At the r2SCAN level, an O atom (bonded to 2 In, 1 Ga and 1 Zn; 2.87 Å from the defect) at an O vacancy holding one H (charge +1; as H on metal; the missing O was bonded to 2 In and 1 Zn; nearest metals Zn at 1.8 Å, In at 2.1 Å, In at 2.1 Å, Ga at 3.3 Å and Zn at 3.5 Å) in InGaZnO4 quenched into the amorphous state at 3 K ps⁻¹ (remark: not checked against measurements; a learned potential made the glass; without the cell's charged background, about 0.2 eV higher per unit of positive charge; with the core hole its sign may differ) shows a ΔE_B(O 1s, initial state) with respect to the pristine-film O average of 0.66 eV and a defect-induced initial-state shift in the O 1s binding energy of the same atom of 0.23 eV.